{"compound": "Co2TiIn", "space_group": "P4/mmm", "method": "r²SCAN", "total magnetic moment per atom [μB/atom]": 0.00}